DFT results

## BaMgO2 in P3121, element: O, temperature: 1200, vacancies: 2
PET-MAD corrected by r²SCAN+U, by classical dynamics results
remark: an upper limit
log10 of the O tracer diffusion coefficient (or its upper bound) at 1200 K with 2% O vacancies, from MD with a DFT-corrected potential: -8.13 cm²/s
logarithm of the oxygen ion conductivity (or its upper limit) at 1200 K with 2% vacancies on the oxygen sublattice: -2.71 log₁₀ of S/cm

## rhombohedral ReBi$_3$Ba$_4$O$_{12}$ in R3c, element: O, temperature: 1200, vacancies: 2
PET-MAD corrected by r²SCAN, by classical dynamics results
log10 of the O tracer diffusion coefficient (or its upper bound) at 1200 K with 2% O vacancies, from MD with a DFT-corrected potential: -5.52 cm²/s
logarithm of the oxygen ion conductivity (or its upper limit) at 1200 K with 2% vacancies on the oxygen sublattice: -0.15 log₁₀ of S/cm
E$_a$ for O diffusion (2% O-site vacancies, DFT-corrected MLIP-MD): 0.46 eV

## orthorhombic In$_2$Ba$_2$O$_5$, element: O, temperature: 1200, vacancies: 2
PET-MAD corrected by r²SCAN+U, by classical dynamics results
log10 of the O tracer diffusion coefficient (or its upper bound) at 1200 K with 2% O vacancies, from MD with a DFT-corrected potential: -6.18 cm²/s
logarithm of the oxygen ion conductivity (or its upper limit) at 1200 K with 2% vacancies on the oxygen sublattice: -0.77 log₁₀ of S/cm
E$_a$ for O diffusion (2% O-site vacancies, DFT-corrected MLIP-MD): 0.76 eV

## Sr3SiO5 in P63mc, element: O, temperature: 1200, vacancies: 2
PET-MAD corrected by r²SCAN, by classical dynamics results
remark: an upper limit
log10 of the O tracer diffusion coefficient (or its upper bound) at 1200 K with 2% O vacancies, from MD with a DFT-corrected potential: -8.37 cm²/s
logarithm of the oxygen ion conductivity (or its upper limit) at 1200 K with 2% vacancies on the oxygen sublattice: -3.04 log₁₀ of S/cm

## orthorhombic MgLa$_2$O$_4$ in Cmce, element: O, temperature: 1200, vacancies: 2
PET-MAD corrected by r²SCAN, by classical dynamics results
log10 of the O tracer diffusion coefficient (or its upper bound) at 1200 K with 2% O vacancies, from MD with a DFT-corrected potential: -7.20 cm²/s
base-10 logarithm of the oxygen ion conductivity (or its upper limit) at 1200 K with 2% vacancies on the oxygen sublattice from molecular dynamics using a DFT-corrected interatomic potential: -1.75 S/cm
E$_a$ for O diffusion (2% O-site vacancies, DFT-corrected MLIP-MD): 0.85 eV

## triclinic Bi$_5$La$_3$O$_{12}$ in P$\bar{1}$, element: O, temperature: 1200, vacancies: 2
PET-MAD corrected by r²SCAN+U, by classical dynamics results
log10 of the O tracer diffusion coefficient (or its upper bound) at 1200 K with 2% O vacancies, from MD with a DFT-corrected potential: -5.52 cm²/s
logarithm of the oxygen ion conductivity (or its upper limit) at 1200 K with 2% vacancies on the oxygen sublattice: 0.06 log₁₀ of S/cm
E$_a$ for O diffusion (2% O-site vacancies, DFT-corrected MLIP-MD): 0.70 eV